First-principles data

NaAuF2 in R-3m, No. 166 was studied in DFT-HSE06, where its computed energy gap equals 3.1 eV.

Within DFT-r2SCAN, TiBeB in P6_3/mmc, No. 194 is found to have a shear modulus μ of 138 GPa and a Young's modulus of elasticity of 331 GPa.